DFT results

We ran HSE06@PBE on defect chalcopyrite HgGa2S4 in I-4 and found that its computed E_g^dir is 2.620 eV. Measurements on it find a smallest direct gap of 2.84 eV (thiogallate, 300 K, optical).
When MgZnO2 in C2/m is calculated with MACE-MPA-0 (machine-learned potential), the average volume per atom is 10 Å³ per atom.
We ran r2SCAN on Sc2O3 in R-3c and found that its computed E_g^dir is 4.854 eV. Experiment gives Sc2O3 (bixbyite, Ia-3) a band gap of 6.3 eV.
We ran r²SCAN+D4 on hexagonal close-packed Rb and found that its density of states N(E) averaged over approximately E_F ± 0.2 eV is 0.824 states/eV per atom, its average v_F is 7.976 10⁵ m/s and its relative energy E_rel (reference: I41/amd structure) is -59.15 meV atom⁻¹.
We ran r2SCAN on Cu2NF in P-4m2 (at 15 GPa) and found that its density of states N(E) averaged over approximately E_F ± 0.2 eV is 0.289 states/eV per atom and its average v_F is 3.791 10⁵ m/s.
When WSiC2 in P3m1 is calculated with PET-OMat-S (machine-learned potential), the shear modulus (VRH average) is 77.11 GPa, the Young's modulus E in the Hill approximation is 207.6 GPa, the elastic modulus C11 is 352.6 GPa, the elastic modulus C12 is 131.9 GPa, the elastic modulus C13 is 148.4 GPa and the elastic modulus C33 is 483.9 GPa.
We ran MS2 on RbGeBr2I in P4/mmm and found that its hole effective mass m_h* harmonically averaged over directions is 0.064 m_0.
We ran Tersoff (force field) on GeSi5 in Pmma (at 4.5 GPa) (remark: without LO-TO splitting) and found that its highest optical phonon frequency at Γ is 563 cm-1.